When CaCd3 in No. 221 is calculated with PBEsol+D3(BJ), the ΔE_f is -0.24 eV atom⁻¹. In the lab, CaCd3 (phase not stated) shows a formation enthalpy of -30 kcal/mol (298 K).

We ran PBEsol on NbIrGa in No. 189 and found that its ΔE_f is -0.59 eV atom⁻¹.

We ran HSE06 on Hg2Cd3S4Se in R3m (remark: doubtful: it includes the strain energy of another functional's geometry) and found that its ΔE_f is -0.54 eV atom⁻¹.

When ZnInGa in No. 129 is calculated with r2SCAN, the ΔE_f is 0.07 eV atom⁻¹.

When PtPdZn in No. 107 is calculated with LDA, the ΔE_f is -0.43 eV atom⁻¹.

We ran PBEsol on RuNi3Si2 in No. 99 and found that its ΔE_f is -0.54 eV atom⁻¹.

We ran SCAN+rVV10 on TiSn3S4Se4 in P3m1 and found that its ΔE_f is -0.62 eV atom⁻¹.

We ran PBEsol on LaAuAs in No. 109 and found that its ΔE_f is -0.99 eV atom⁻¹.